DFT results

RPBE gives TiB2 (P6/mmm) (AlB2-type structure, in tension along [0001], other stresses relaxed) (remark: the same calculation in r2SCAN missed its lab check; in r2SCAN an instability sets in before the peak) an ideal tensile strength (first peak of the true stress) of 58.1 GPa. PBEsol gives titanium dioxide (TiO2) (I41/amd, no. 141) (anatase, [100] tension, other stress components zero) (remark: the same calculation in r2SCAN missed its lab check; in r2SCAN an instability sets in before the peak) an ideal tensile strength (first peak of the true stress) of 25.2 GPa.